| compound | space group | functional | result |
|---|---|---|---|
| Y2ScAu2 | P4/mbm | r²SCAN | magnetisation 0.14 T; spin polarisation at Fermi level 7 % |
| Tl2MnUCl8 | P2/m | r²SCAN+U+rVV10 | effective density of valence states at 300 K 4.4e+20 per cm³; distance to the next valence band of its spin 0.06 eV; distance to the valence top of the other spin 1.00 eV |
| NiPd6Zn | P4/mmm | r²SCAN | electrons per atom (filled shells, Ni 3d) 8.7; band centre from the Fermi level (filled shells, Ni 3d) -2.04 eV; electrons per atom (filled shells, Pd 4d) 9.4; band centre from the Fermi level (filled shells, Pd 4d) -2.77 eV; electrons per atom (filled shells, Zn 3d) 10; band centre from the Fermi level (filled shells, Zn 3d) -7.06 eV |
| rubidium dihydrogen phosphite | P21/c | r²SCAN + spin-orbit coupling | r2SCAN gap with the coupling 7.08 eV |
| SrInSn4 | F-43m | r²SCAN | unscreened plasma energy of free electrons 4.34 eV; lowest plasmon 12.31 eV; plasmonic quality −ε1/ε2 at 633 nm 0.97; sunlight absorbed by an opaque piece 21 %; daylight through a 10 nm film 18 %; mean interband ε2 from 800 to 2500 nm 90 |
| Ce2RuZn4 | P4/nmm | r²SCAN | electrons per atom (filled shells, Zn 3d) 9.9; band centre from the Fermi level (filled shells, Zn 3d) -7.64 eV |
| CaAu2Al3 | C2/m | r²SCAN | wavelength (dip in reflectance) 450 nm; reflectance (dip in reflectance) 46 % |
| LaAgIn2 | I4/mmm | r²SCAN | electrons per atom (filled shells, In 5s) 1.2; band centre from the Fermi level (filled shells, In 5s) -5.15 eV; electrons per atom (filled shells, In 5p) 1.9; band centre from the Fermi level (filled shells, In 5p) -2.16 eV |